Calculated properties

compound	system	method	remark	¹⁷O A_iso [MHz]	axial component of the ¹⁷O hyperfine tensor, (A∥ − A_iso)/2 [MHz]
sapphire (Al2O3)	interstitial Ag atom, charge +2, spin 1/2, about Ci symmetry, nucleus: O with 4 Al at 1.89 to 2.13 Å and 1 Ag at 2.18 Å, 2.18 Å from the atom with the most spin, mean of 2 alike	r²SCAN on HSE06 geometries	in a test radical the isotropic part was over 25% off the all-electron value	6.58	0.34